compound  symmetry  system  theory  result
Ba3 O4 Pt1  I4/mmm  (001) in-plane biaxial strain of +1%  HSE  lowest zone-centre optic mode frequency (negative when imaginary) 29.31 1/cm
Ag3 F7 Si1  Cm  -  GGA-PBEsol  lowest zone-centre optic mode frequency (negative when imaginary) 33.50 1/cm
Mo1 Ni2  Fd-3m  -  EAM (force field)  lowest zone-centre optic mode frequency (negative when imaginary) 64.58 1/cm
ordered AgGaS0.5Te1.5  C2  P = 4.5 GPa  PET-MAD-S 1.6 (machine-learned potential)  lowest zone-centre optic mode frequency (negative when imaginary) 27.31 1/cm
K2NiF4-type Ba2SnO4  -  uniaxial [110] strain of -1%  r²SCAN  lowest zone-centre optic mode frequency (negative when imaginary) 89.10 1/cm; direction-averaged optical dielectric constant 3.989; zero-frequency electronic refractive index (directional average) 1.997
O  Cmme  -  HSE06+D3  lowest zone-centre optic mode frequency (negative when imaginary) 61.71 1/cm
Al1 N5 Sc2 Y2  R3m  uniaxial [1-100] strain of +1%  PET-OMAD-S+D3(BJ) (machine-learned potential)  lowest zone-centre optic mode frequency (negative when imaginary) 107.1 1/cm
ordered Mg0.5Hg0.5S  P-4m2  -  LDA  lowest zone-centre optic mode frequency (negative when imaginary) 54.60 1/cm
Hf3 Mo1  Immm  constrained to the Ti3Mo lattice  HSE  lowest zone-centre optic mode frequency (negative when imaginary) -26.55 1/cm
ordered Hg0.25Zn0.5Cd0.25S0.25Se0.75  Cm  (001) in-plane biaxial strain of +1.5%  r²SCAN  lowest zone-centre optic mode frequency (negative when imaginary) 27.35 1/cm
As2 Au1 Ba1 Nb1  I-4m2  -  GGA-PBEsol  lowest zone-centre optic mode frequency (negative when imaginary) 59.16 1/cm
Nb2 Ru1  I4/mcm  constrained to the Nb2Fe lattice  HSE  lowest zone-centre optic mode frequency (negative when imaginary) 103.9 1/cm